First-principles data

Compound  Case  Theory  Remark  Result
amorphous ternary oxide containing indium and gallium in a mole ratio of 1 to 2  O atom (neighbours Ga at 1.88 Å (which has 4 O), Ga at 1.88 Å (5 O), In at 2.20 Å (5 O); 2.26 Å from the defect) at an O vacancy (charge +2; the missing O was bonded to 2 In and 2 Ga; nearest metals In at 2.0 Å, Ga at 2.3 Å, Ga at 2.4 Å, In at 2.5 Å and In at 3.5 Å), 1 eV broadening, energy scale calibrated to ZnO's measured peak  LAK with a full core hole on r2SCAN geometries  not checked against measurements; a learned potential made the glass  oxygen K-edge photoabsorption cross section at peak 1 of 4 1.04 Mb; σ_abs at O K-edge peak 2 of 4 0.97 Mb; O K-edge XANES peak cross-section (peak 3 of 4) 0.68 Mb; σ_abs at the 4th of 4 O K-edge maxima 0.55 Mb
low-density a-InGaZnO4 (ρ = 4.75 g/cm³)  O atom (neighbours Zn at 2.08 Å (which has 4 O), In at 2.08 Å (5 O), In at 2.12 Å (4 O), Ga at 2.12 Å (5 O)), defect-free, quenched sample 6, 1 eV broadening, energy scale calibrated to ZnO's measured peak  r2SCAN with a full core hole  not checked against measurements; a learned potential made the glass  oxygen K-edge photoabsorption cross section at peak 1 of 4 0.88 Mb; σ_abs at O K-edge peak 2 of 4 0.79 Mb; O K-edge XANES peak cross-section (peak 3 of 4) 0.46 Mb; σ_abs at the 4th of 4 O K-edge maxima 0.37 Mb
amorphous ternary oxide containing indium and gallium in a mole ratio of 3 to 1  O atom (neighbours In at 2.04 Å (which has 5 O), In at 2.12 Å (6 O), In at 2.21 Å (6 O)), defect-free, quenched sample 8, 1 eV broadening, energy scale calibrated to ZnO's measured peak  r2SCAN with half a core hole  not checked against measurements; a learned potential made the glass  oxygen K-edge photoabsorption cross section at peak 1 of 3 0.77 Mb; σ_abs at O K-edge peak 2 of 3 1.15 Mb; O K-edge XANES peak cross-section (peak 3 of 3) 0.48 Mb
amorphous 3:2:1 indium-gallium-zinc oxide  O atom (neighbours Ga at 1.85 Å (which has 5 O), In at 2.08 Å (6 O), In at 2.15 Å (6 O)), defect-free, quenched sample 7, 1 eV broadening, energy scale calibrated to ZnO's measured peak  r2SCAN with a full core hole  not checked against measurements; a learned potential made the glass  oxygen K-edge photoabsorption cross section at peak 1 of 3 0.97 Mb; σ_abs at O K-edge peak 2 of 3 0.90 Mb; O K-edge XANES peak cross-section (peak 3 of 3) 0.38 Mb
amorphous ternary oxide containing indium and gallium in a mole ratio of 2 to 1  O atom (neighbours Ga at 1.90 Å (which has 5 O), In at 2.13 Å (5 O), In at 2.23 Å (6 O), In at 2.52 Å (7 O)), defect-free, quenched sample 7, 1 eV broadening, energy scale calibrated to ZnO's measured peak  LAK with a full core hole on r2SCAN geometries  not checked against measurements; a learned potential made the glass  oxygen K-edge photoabsorption cross section at peak 1 of 3 1.01 Mb; σ_abs at O K-edge peak 2 of 3 0.69 Mb; O K-edge XANES peak cross-section (peak 3 of 3) 0.63 Mb
amorphous ternary oxide containing indium and zinc in a mole ratio of 2 to 1  O atom (neighbours Zn at 1.90 Å (which has 5 O), In at 2.09 Å (5 O), In at 2.13 Å (6 O), In at 2.25 Å (6 O)), defect-free, quenched sample 6, 1 eV broadening, energy scale calibrated to ZnO's measured peak  LAK with a full core hole on r2SCAN geometries  not checked against measurements; a learned potential made the glass  oxygen K-edge photoabsorption cross section at peak 1 of 2 0.89 Mb; σ_abs at O K-edge peak 2 of 2 0.91 Mb
amorphous Ga-Zn oxide (Ga:Zn = 2:1)  O atom (neighbours Ga at 1.83 Å (which has 4 O), Ga at 1.84 Å (5 O), Zn at 2.02 Å (4 O)), defect-free, quenched sample 4, 1 eV broadening, energy scale calibrated to ZnO's measured peak  r2SCAN with half a core hole  not checked against measurements; a learned potential made the glass  oxygen K-edge photoabsorption cross section at peak 1 of 2 1.32 Mb; σ_abs at O K-edge peak 2 of 2 0.43 Mb
amorphous 1:3:2 indium-gallium-zinc oxide  O atom (neighbours Ga at 1.83 Å (which has 4 O), Ga at 1.83 Å (4 O), Zn at 1.92 Å (4 O)), defect-free, quenched sample 8, 1 eV broadening, energy scale calibrated to ZnO's measured peak  LAK with a full core hole on r2SCAN geometries  not checked against measurements; a learned potential made the glass  oxygen K-edge photoabsorption cross section at peak 1 of 2 1.39 Mb; σ_abs at O K-edge peak 2 of 2 0.38 Mb
amorphous ternary oxide containing indium and zinc in a mole ratio of 1 to 3  O atom (neighbours Zn at 1.91 Å (which has 4 O), Zn at 1.92 Å (4 O), In at 2.09 Å (6 O)), defect-free, quenched sample 6, 1 eV broadening, energy scale calibrated to ZnO's measured peak  LAK with a full core hole on r2SCAN geometries  not checked against measurements; a learned potential made the glass  oxygen K-edge photoabsorption cross section at peak 1 of 2 1.05 Mb; σ_abs at O K-edge peak 2 of 2 0.84 Mb
amorphous ternary oxide containing gallium and zinc in a mole ratio of 1 to 1  O atom (neighbours Ga at 1.81 Å (which has 4 O), Ga at 1.83 Å (4 O), Zn at 2.04 Å (4 O); 2.28 Å from the defect) at an O vacancy (charge +2; the missing O was bonded to 1 Ga and 3 Zn; nearest metals Zn at 2.0 Å, Zn at 2.3 Å, Zn at 2.5 Å, Ga at 3.2 Å and Ga at 3.2 Å), 1 eV broadening, energy scale calibrated to ZnO's measured peak  r2SCAN with a full core hole  not checked against measurements; a learned potential made the glass; includes a lasting rearrangement of the glass  oxygen K-edge photoabsorption cross section at peak 1 of 5 0.94 Mb; σ_abs at O K-edge peak 2 of 5 0.91 Mb; O K-edge XANES peak cross-section (peak 3 of 5) 0.72 Mb; σ_abs at the 4th of 5 O K-edge maxima 0.74 Mb; σ_abs at the 5th of 5 O K-edge maxima 0.41 Mb
amorphous ternary oxide containing gallium and zinc in a mole ratio of 1 to 2  O atom (neighbours Zn at 1.90 Å (which has 4 O), Ga at 1.97 Å (5 O), Zn at 2.02 Å (4 O), Zn at 2.24 Å (4 O)), defect-free, quenched sample 2, 1 eV broadening, energy scale calibrated to ZnO's measured peak  r2SCAN with half a core hole  not checked against measurements; a learned potential made the glass  oxygen K-edge photoabsorption cross section at peak 1 of 2 1.21 Mb; σ_abs at O K-edge peak 2 of 2 0.59 Mb
amorphous ternary oxide containing indium and gallium in a mole ratio of 1 to 1  O atom (neighbours Ga at 2.01 Å (which has 5 O), In at 2.12 Å (5 O), In at 2.16 Å (5 O), In at 2.32 Å (5 O); 2.4 Å from the defect) at an O vacancy (charge +2; the missing O was bonded to 1 In and 2 Ga; nearest metals Ga at 1.9 Å, Ga at 2.1 Å, In at 2.4 Å, In at 3.4 Å and In at 3.6 Å), 1 eV broadening, energy scale calibrated to ZnO's measured peak  r2SCAN with a full core hole  not checked against measurements; a learned potential made the glass  oxygen K-edge photoabsorption cross section at peak 1 of 3 1.37 Mb; σ_abs at O K-edge peak 2 of 3 0.86 Mb; O K-edge XANES peak cross-section (peak 3 of 3) 0.43 Mb
amorphous 10:1:1 indium-gallium-zinc oxide  O atom (neighbours Zn at 1.94 Å (which has 5 O), In at 2.17 Å (6 O), In at 2.18 Å (6 O), In at 2.38 Å (6 O)), defect-free, quenched sample 5, 1 eV broadening, energy scale calibrated to ZnO's measured peak  r2SCAN with a full core hole  not checked against measurements; a learned potential made the glass  oxygen K-edge photoabsorption cross section at peak 1 of 3 0.92 Mb; σ_abs at O K-edge peak 2 of 3 1.03 Mb; O K-edge XANES peak cross-section (peak 3 of 3) 0.74 Mb
amorphous 2:1:3 indium-gallium-zinc oxide  O atom (neighbours Zn at 1.95 Å (which has 4 O), In at 2.12 Å (6 O), In at 2.22 Å (6 O), Zn at 2.26 Å (6 O)), defect-free, quenched sample 3, 1 eV broadening, energy scale calibrated to ZnO's measured peak  LAK with a full core hole on r2SCAN geometries  not checked against measurements; a learned potential made the glass  oxygen K-edge photoabsorption cross section at peak 1 of 3 0.98 Mb; σ_abs at O K-edge peak 2 of 3 0.72 Mb; O K-edge XANES peak cross-section (peak 3 of 3) 0.34 Mb
amorphous 2:3:1 indium-gallium-zinc oxide  O atom (of a hydroxyl; neighbours Ga at 1.91 Å (which has 4 O), Ga at 1.98 Å (5 O), In at 2.50 Å (6 O); H at 0.983 Å; 0.98 Å from the defect) at interstitial H (charge +1; as a hydroxyl; nearest metals Ga at 2.4 Å, Ga at 2.5 Å, Ga at 2.8 Å, Ga at 2.8 Å and In at 3.2 Å), 1 eV broadening, energy scale calibrated to ZnO's measured peak  r2SCAN with half a core hole  not checked against measurements; a learned potential made the glass  oxygen K-edge photoabsorption cross section at peak 1 of 3 0.87 Mb; σ_abs at O K-edge peak 2 of 3 0.96 Mb; O K-edge XANES peak cross-section (peak 3 of 3) 1.58 Mb
amorphous ternary oxide containing gallium and zinc in a mole ratio of 5 to 1  O atom (neighbours Ga at 1.80 Å (which has 4 O), Ga at 1.83 Å (5 O), Zn at 2.07 Å (4 O)), defect-free, quenched sample 4, 1 eV broadening, energy scale calibrated to ZnO's measured peak  r2SCAN with a full core hole  not checked against measurements; a learned potential made the glass  oxygen K-edge photoabsorption cross section at peak 1 of 3 1.02 Mb; σ_abs at O K-edge peak 2 of 3 0.82 Mb; O K-edge XANES peak cross-section (peak 3 of 3) 0.43 Mb